Computed values

DFT (r2SCAN) predicts that Ba2CuAu (P63/mmc) (-1.5% uniaxial strain along [1-100]) has a mean transverse strain of 0.446 %.
hybrid DFT (HSE06) predicts that tetragonal AgGeInSe4 (I-4) (+0.5% uniaxial strain along [001]) has a mean transverse strain of -0.186 %.
DFT (r2SCAN) gives tetragonal Si2Ti2V (P4/mbm) (+1% uniaxial strain along [110]) a mean transverse strain of -0.275 %.
hybrid DFT (HSE06) predicts that rhombohedral Cl6SnZr (R-3) (+1.6% uniaxial strain along [0001]) has a mean transverse strain of -0.609 %.
DFT (r2SCAN) predicts that tetragonal Cd4Se5Sn (I4/mmm) (+1% uniaxial strain along [110]) has a mean transverse strain of -0.267 %.
DFT (r2SCAN) gives WGe2 (I4/mmm) (-1% uniaxial strain along [110]) a mean transverse strain of 0.149 %.
hybrid DFT (HSE06) predicts that tetragonal AgLiO4Sr2 (P4/mmm) (+1.5% uniaxial strain along [001]) has a mean transverse strain of -0.149 %.
DFT (r2SCAN) gives ScAlCO (P63mc) (-0.8% uniaxial strain along [1-100]) a mean transverse strain of 0.157 %.
DFT (r2SCAN) predicts that TiTa2Nb3 (P4/mmm) (+1.5% uniaxial strain along [110]) has a mean transverse strain of -0.602 %.
DFT (r2SCAN) predicts that Zr2InN (P63/mmc) (+1.5% uniaxial strain along [0001]) has a mean transverse strain of -0.422 %.
DFT (r2SCAN) gives RuNi2Cu (P-6m2) (-2.25% uniaxial strain along [1-100]) a mean transverse strain of 0.765 %.
DFT (r2SCAN) gives tetragonal RhSnSr (P4/nmm) (+3% uniaxial strain along [110]) a mean transverse strain of -0.915 %.
DFT (r2SCAN) gives CoPdNi4 (P3m1) (-1.2% uniaxial strain along [11-20]) a mean transverse strain of 0.356 %.
r2SCAN+D3(BJ) gives 1T-TiTe2 (P-3m1) (+0.5% uniaxial strain along [1-100]) a mean transverse strain of -0.132 %.
DFT (r2SCAN) gives HfNi2Si2 (I4/mmm) (-2% uniaxial strain along [001]) a mean transverse strain of 0.823 %.
DFT (r2SCAN) predicts that Na3In2GaO6 (P-31m) (-2% uniaxial strain along [0001]) has a mean transverse strain of 0.127 %.